We ran LAK on r2SCAN geometries on an O atom (bonded to 2 Ga; to 2 Ga and 1 Zn without the defect; 1.69 Å from the defect) at interstitial H (charge -1; as a hydroxyl; nearest metals Zn at 2.3 Å, Ga at 2.3 Å, Ga at 2.5 Å, Ga at 3.2 Å and Zn at 3.3 Å) in a-GaZnO (Ga:Zn = 1:1) (remark: such values missed their lab check; a learned potential made the glass; it may ionize in a larger cell; metals trap two of the electrons, and in HSE06 such forms are almost never as stable as charge +1; includes a lasting rearrangement of the glass; the sign means little, as η is near 1) and found that its ¹⁷O quadrupolar coupling constant C_Q is -3.63 MHz.
We ran DFT-r2SCAN on an O atom (bonded to 3 In; 3.70 Å from the defect) at an O vacancy (charge +2; the missing O was bonded to 3 In and 1 Ga; nearest metals In at 2.4 Å, In at 2.4 Å, In at 2.7 Å, Ga at 3.0 Å and Ga at 3.5 Å) in a-InGaO (In:Ga = 3:1) (remark: such values missed their lab check; a learned potential made the glass; includes a lasting rearrangement of the glass) and found that its ¹⁷O quadrupolar coupling constant C_Q is 4.21 MHz and its EFG asymmetry parameter η is 0.84.
When an O atom (bonded to 4 In; 2.92 Å from the defect) at an O vacancy holding two H (charge +2; as one H on metal and a hydroxyl; the missing O was bonded to 2 In and 1 Ga; nearest metals Ga at 1.8 Å, In at 2.3 Å, In at 2.4 Å, Ga at 3.2 Å and In at 3.4 Å) in low-density amorphous structure of InGaZnO4 at 5.24 grams per cubic centimetre is calculated with LAK on r2SCAN geometries (remark: such values missed their lab check; a learned potential made the glass), the ¹⁷O quadrupolar coupling constant C_Q is 3.20 MHz.
When an O atom (bonded to 2 In, 1 Ga and 1 Zn; 4.00 Å from the defect) at interstitial H (charge +1; as a hydroxyl; nearest metals In at 2.6 Å, In at 2.7 Å, In at 2.7 Å, Zn at 2.9 Å and Ga at 3.0 Å) in amorphous multicomponent oxide with In, Ga and Zn cations in a mole ratio of 3:1:2 is calculated with LAK on r2SCAN geometries (remark: such values missed their lab check; a learned potential made the glass; the structure isn't a minimum in HSE06), the ¹⁷O quadrupolar coupling constant C_Q is -1.85 MHz.